{"formula": "GaN: GaN with 1 C, 1 Ga and 1 O added, and 2 N removed, in charge state +1, structure a891b7", "xc": "PBEsol", "net change in energy since the start [eV]": -0.91}
{"formula": "Si: silicon with 1 N and 2 O added, and 2 Si removed, in charge state −1, structure 30a18e", "xc": "PBEsol", "net change in energy since the start [eV]": -0.42}
{"formula": "HfO2: polar orthorhombic HfO2 with 1 C and 1 Zr added, and 1 Hf and 2 O removed, in charge state +2, structure 678daa", "xc": "PBEsol", "net change in energy since the start [eV]": 0.11}
{"formula": "SiO2: α-quartz with 1 C, 1 Na and 1 O added, in charge state +1, structure b69699", "xc": "DFT (r2SCAN)", "net change in energy since the start [eV]": -0.20}
{"formula": "SiC: 4H-SiC with 2 N added and 3 C removed, in charge state +2, structure d5e3aa", "xc": "PBEsol", "net change in energy since the start [eV]": -0.18}